Calculated properties

| formula | method | remark | reaction energy (each species adsorbed separately) [eV] |
|---|---|---|---|
| surface decomposition of SiI2CH3* to SiICH3* + I* on the Si termination of TaSi2(10-12) | rev-vdW-DF2 | not checked against measurements; the surface itself rearranges | -0.42 |